Computed values

1. MgSiPAs in R3m, +1.5% equibiaxial strain in (0001): PET-MAD-S 1.6 (machine-learned potential) volume per atom 23.1 A^3/atom